Computed values

monoclinic hafnium(IV) oxide in P2<sub>1</sub>/c, monoclinic, defect pair of La incorporated on the Hf sublattice and C incorporated on the O sublattice (LaHf–CO), 4-fold Hf-coordinated O site, mean distance 2.20 Å, total magnetic moment 0 μB for q = -1 and 1 μB for q = -2, metastable configuration for q = -2 / HISS (remark: a lower electronic state was found; the host also self-traps holes; such values missed their lab check) / vertical emission energy for radiative hole capture at charge state -2: 2.35 eV
gallium monoarsenide (GaAs), Fe interstitial (Fe<sub>i</sub>), total magnetic moment 4 μB for q = +2 and 3 μB for q = +1, metastable configuration at q = +2 / HSE06 (remark: such energies were too low in their lab check) / vertical emission energy for radiative capture of an electron by the defect in charge state +2: 1.21 eV / vertical photoionization energy for hole emission from charge state +2: 0.14 eV